According to MACE-MPA-0 (machine-learned potential), Sc$_{2}$CrMnCSi$_{2}$ in Cm, monoclinic (Cm ordering, 33% unlike pairs) has an isotropic shear modulus μ (Hill approximation) of 67.92 GPa, a Young's modulus (Voigt–Reuss–Hill average) of 172.6 GPa, a highest phonon frequency at q = 0 for the cell used in the calculation of 680.2 cm⁻¹, an energy relative to the Cm ordering with 100% unlike pairs of 13.01 meV atom⁻¹, a Poisson's ratio (Hill) of 0.271 and a polycrystalline P-wave velocity of 6.989 km/s. At the PET-MAD-S 1.6 (machine-learned potential) level, CdIn$_{4}$Sb$_{4}$Se in R3m, rhombohedral shows an isotropic shear modulus μ (Hill approximation) of 19.36 GPa, a Young's modulus (Voigt–Reuss–Hill average) of 50.55 GPa, a C11 of 74.38 GPa, a C12 of 29.62 GPa, a C13 of 25.84 GPa and a C33 of 77.73 GPa. At the MACE-MPA-0 (machine-learned potential) level, Hf2PdNi3Al2 in P3m1 shows an isotropic shear modulus μ (Hill approximation) of 66.06 GPa, a Young's modulus (Voigt–Reuss–Hill average) of 174.0 GPa, a C11 of 242.4 GPa, a C12 of 111.6 GPa, a C13 of 106.6 GPa and a C33 of 293.3 GPa. At the MACE-MPA-0 (machine-learned potential) level, MgErIr$_{4}$ in F$\bar{4}$3m, cubic shows an isotropic shear modulus μ (Hill approximation) of 61.81 GPa, a Young's modulus (Voigt–Reuss–Hill average) of 168.4 GPa, a C11 of 266.3 GPa, a C12 of 172.7 GPa, a C44 of 74.47 GPa and a Poisson's ratio (Hill) of 0.362. According to SOGGA, MgSn$_{4}$Te$_{5}$ in I4/m, tetragonal has an isotropic shear modulus μ (Hill approximation) of 26.97 GPa, a Young's modulus (Voigt–Reuss–Hill average) of 68.43 GPa, a C11 of 118.0 GPa, a C12 of 26.48 GPa, a C13 of 6.51 GPa and a C33 of 129.2 GPa. At the DFT (PBEsol) level, ZnY2GeN4 in I-42m shows an isotropic shear modulus μ (Hill approximation) of 28.91 GPa, a Young's modulus (Voigt–Reuss–Hill average) of 80.61 GPa, a C11 of 158.0 GPa, a C12 of 112.7 GPa and a C13 of 111.9 GPa. According to PET-OMAD-S (machine-learned potential), PbMgSnS$_{3}$ in P3m1, trigonal has an isotropic shear modulus μ (Hill approximation) of 26.26 GPa, a Young's modulus (Voigt–Reuss–Hill average) of 68.99 GPa, a C11 of 90.65 GPa, a C12 of 37.83 GPa, a C13 of 51.60 GPa and a C33 of 93.97 GPa. According to PET-OMat-S (machine-learned potential), MgNa$_{2}$SiSe$_{4}$ in I$\bar{4}$2m, tetragonal has an isotropic shear modulus μ (Hill approximation) of 6.78 GPa, a Young's modulus (Voigt–Reuss–Hill average) of 18.97 GPa, a C11 of 39.33 GPa, a C12 of 30.32 GPa, a C13 of 21.85 GPa and a C33 of 52.69 GPa.